Compound	Space group	System	Theory	Remark	Formation energy [eV/atom]	observed
La₃YTa₂Nb₂O₁₆	C2	-	DFT (PBEsol)	-	-3.3	-
GaAl₄Sb₅	Imm2	-	PET-OMat-S (machine-learned potential)	-	-0.1	-
orthorhombic GeS	Pnma	freestanding sheet, 1-layer-thick film	rVV10	-	-0.3	-
Rb3Au3Sb2	R-3m	-	DFT (LDA)	-	-0.4	-
ZrTiLi2	Imma	-	DFT (PBE)	-	0.1	-
ZnSe	P4₂/mnm	-	SevenNet-l3i5 (machine-learned potential)	-	-0.7	ZnSe (F-43m): formation enthalpy = -163 kJ/mol, or -0.8447 eV/atom (298 K)
GaAlO₃	Cm	-	DFT (LDA)	-	-2.8	-
CoNiSi₄	C2/m	-	DFT (r2SCAN)	doubtful: it includes the strain energy of another functional's geometry	-0.4	-
In₂Ga₂AlPAs₄	Cm	-	LAK	doubtful: it includes the strain energy of another functional's geometry	-0.5	-
CoNi₂Si₆	P3̄m1	-	vdW-DF	doubtful: it includes the strain energy of another functional's geometry	-0.2	-
Si₃Ge₃N₈	P6̄	-	PET-OMat-S (machine-learned potential)	-	-0.6	-
CuSn₄	Ccce	-	DFT (PBE)	doubtful: it includes the strain energy of another functional's geometry	0.0	-
TiPtSi₂	Pmn2₁	-	DFT (PBEsol)	doubtful: it includes the strain energy of another functional's geometry	-0.6	-
InSc₂GaO₆	R3	-	MACE-MPA-0 (machine-learned potential)	-	-2.7	-
Cd₂ZrTiO₆	R3	-	MACE-MPA-0 (machine-learned potential)	-	-2.4	-
GeBi₂Te₄	R3̄m	freestanding sheet, 1-layer-thick film	DFT (PBEsol)	doubtful: it includes the strain energy of another functional's geometry	-0.2	-